We ran r2SCAN+rVV10 on Sr2InBi4 (P-4m2, no. 115) and found that its reflectance trough wavelength is 620 nm and its reflectance at the dip minimum is 29 %.